Simulation summary

Task: estimate the the study of a defect in HSE06 (with r2SCAN+rVV10's lattice and size correction) result for Ta on Al's site in Al4SbAs3 (P-43m).
Answer: HSE06 donor charge transition level below the conduction band minimum 0.52 eV and HSE06 depth of the defect's deepest level from the nearer band edge 0.52 eV

Q: What does HSEsol give for Ag$_{8}$Cu$_{8}$Zn$_{8}$Sn$_{7}$OsSe$_{32}$ (I$\bar{4}$, #82)?
A: The theoretical band gap E$_{g}$ is 0.8 eV.

Task: estimate the r2SCAN result for the (11$\bar{2}$3) surface plane of LiPbI$_{3}$ (R$\bar{3}$, #148).
Answer: E$_{surf}$ 0.1 J/m²

Q: What does r2SCAN give for a Cd$_\text{i}$ center in Ca$_{4}$Pd$_{3}$Cu (Pmm2, #25) (remark: with one Pd atom pushed out of its site, with the framework broken)?
A: The E$_{bind}$ (single Cd interstitial) is -0.30 eV.